Calculated properties

Formula & Space group & Case & Functional & Remark & Result \\
\hline
CH$_{3}$CH$_{2}$OH* → CH$_{2}$CH$_{2}$OH* + H* on Cp-precovered Ru(0001) (1.9 Cp/nm²) & - & simulation cell of 1.59 nm² in the surface plane & harmonic transition-state theory on rev-vdW-DF2 & this method missed its lab check on clean surfaces' barriers & base-10 logarithm of the forward reaction rate constant in s⁻¹ at 200 °C 5.8; base-10 logarithm of the forward reaction rate constant in s⁻¹ at 300 °C 6.9; base-10 logarithm of the forward reaction rate constant in s⁻¹ at 400 °C 7.7; log10 of the reverse reaction rate per site in s⁻¹ at unit coverages and 300 °C 4.7 \\
gaseous Rh(hfac)(C2H4) & - & name: (ethylene)(hexafluoroacetylacetonato)rhodium & binary-encounter-Bethe (BEB) theory on G0W0 levels//ωB97X-D3(BJ) & not checked against measurements & total cross section for ionization by electron impact at 70 eV 29.8 Å²; total cross section for ionization by electron impact at 100 eV 30.5 Å²; total cross section for ionization by electron impact at 200 eV 26.4 Å²; total cross section for ionization by electron impact at 500 eV 16.6 Å²; total cross section for ionization by electron impact at 1000 eV 10.4 Å² \\
AlCpCl2 adsorbed on Al-terminated D023-ZrAl3(110) & - & - & optB88-vdW//rev-vdW-DF2 & the same calculation in rev-vdW-DF2 missed its lab check & E$_{ad}$ (negative = bound) -2.33 eV; formation energy relative to Al(s), CH$_{4}$(g), HCl(g) and H$_{2}$(g) 1.09 eV \\
bixbyite In2O3 & Ia-3 & N on O's site next to Sn on In's site, charge +1, spin 1/2, on the In site with 6 O at a mean 2.18 Å, about C1 symmetry, nucleus: In with 5 O at 2.16 to 2.23 Å and 1 N at 2.17 Å, 2.17 Å from the atom with the most spin & HSE06 hybrid DFT & the isotropic part lacks core polarization & A(¹¹⁵In) principal value (smallest in magnitude) -164 MHz; ¹¹⁵In A-tensor principal component (middle in magnitude) -166 MHz; largest-magnitude principal component of the indium-115 hyperfine interaction -168 MHz \\
Ti-O bond breaking by HF$_{2}$⁻(aq) in TiO$_{2}$ modeled as a Ti(OH)$_{3}$-OTi(OH)$_{3}$ cluster & - & plus 4 explicit H2O, etchant conc. 1 M, route beginning with attachment of the incoming group to the metal & ωB97M-V/SMD//B3LYP-D4 & this method missed its lab check; the metal has fewer neighbors than in many solids, so may react far more easily than its film; the metal may hold too few waters; ωB97M-V's barriers on metals are below measured ones; forms with a further bridge, which can be much lower, were left out & largest free energy barrier at 25 °C measured from the reactants or any preceding minimum 41.1 kJ/mol; log10 of the Eyring rate constant per bond (s⁻¹) at 25 °C and 1 M etchant 5.6 \\
aqueous-phase reaction of GeH$_{3}$-OH with HF and H$_{3}$O⁺ that breaks the Ge–O bond & - & 3 more waters included explicitly, 1 mol dm⁻³ etchant with its components already associated, proceeds associatively & ωB97M-V/SMD//B3LYP-D4 & this method missed its lab check & largest free energy barrier at 25 °C measured from the reactants or any preceding minimum 11.1 kJ/mol; decadic logarithm of the Eyring–Polanyi rate per bond in s⁻¹ at 25 °C with the pre-formed etchant complex at 1 mol dm⁻³ 10.8 \\
the gas-phase oxidative addition Rh(CH2CHCH2)(CO) + GeH4 → RhH(CH2CHCH2)(GeH3)(CO) & - & - & ωB97X-D3(BJ) & the bond is only partly broken in the product & Ge···H separation in the product after cleavage of this bond 1.92 angstrom; BO_Mayer(Ge–H) of the broken bond in the product 0.33; new Rh–Ge bond length in the product 2.40 angstrom; product Mayer bond order for the newly created Rh–Ge bond 0.75; new Rh–H bond length in the product 1.60 angstrom; product Mayer bond order for the newly created Rh–H bond 0.64 \\
gas-phase dissociative electron attachment e⁻ + RhCp(PH3) → RhCp⁻ + PH3 & - & - & CCSD(T)//ωB97X-D3(BJ) & not checked against measurements; a ground state's spin is unsure & thermochemical threshold at 0 K 0.88 eV \\
dissociation of adsorbed H$_{2}$O into adsorbed OH and H on CH$_{2}$CHCH$_{2}$-precovered Mo(321) (2.7 CH$_{2}$CHCH$_{2}$ per nm²) & - & simulation cell of 1.11 nm² in the surface plane & optB88-vdW//rev-vdW-DF2 & not checked against measurements; the layer rearranges into a higher form than its reference, and a lower one may exist & ΔE$_{r}$ (each adsorbed species calculated separately) -1.70 eV \\
baddeleyite (zirconia) & - & $\mathrm{Se_{O}}$, 3-fold Zr-coordinated O site, mean distance 2.09 Å, total magnetic moment 1 μB for q = +1 and 0 μB for q = 0 & HSE06 hybrid DFT & it has rearranged away from the named sites; one charge is never the lowest (negative U) & (+/0) defect level above the top of the valence band 2.01 eV; (+/0) defect level below the bottom of the conduction band 3.28 eV \\
germanium (100) surface (2×1) whose dimers each carry one hydrogen atom and one SH group, with all the groups on the same side of the row & - & adsorbed product of the step S-H* + ZnEt2 → S-ZnEt* + C2H6, surface coverage 0.78 nm⁻² & r²SCAN on r²SCAN+rVV10 geometries & the product may have lower forms & ΔE$_{vac}$ relative to the adsorbate-free surface -0.18 eV \\
cubic cobalt aluminide (CoAl) & Pm-3m & compressive loading in the [110] direction, uniaxial stress state & DFT (PBEsol) & not checked against measurements & ideal strength in compression (first peak of true stress vs. strain) 27.9 GPa; compressive engineering strain at peak stress 12 % \\